Simulation summary

At the DFT-r2SCAN level, TaW4Cr4 (space group I4/mmm) (+1% biaxial strain in the (001) plane) shows a lattice strain perpendicular to the (001) planes of -0.740 %.